## reaction Cu(dmap)* + H* → Cu* + Hdmap* on Al/Cu-terminated θ-CuAl2(101), Hdmap: 1-dimethylamino-2-propanol, dmap: 1-dimethylamino-2-propoxide
optB88-vdW//rev-vdW-DF2 results
remark: this method puts whole depositions too far uphill
reaction energy with each species adsorbed separately: 0.82 eV

## (110) surface of RuAl with 1.0 terrace Br per nm², etch step *Ru + *Br → RuBr(g) (the Ru is an adatom, and takes Br from the terrace), periodic surface cell, 1.00 nm² in area
rev-vdW-DF2//r2SCAN+rVV10 results
remark: not checked against measurements; its electronic state is in doubt; r2SCAN+rVV10's magnetism here may be an artefact; the open-shell product is less sure
ΔE_r for forming the separated products: 5.53 eV
energy to desorb the gaseous product: 5.70 eV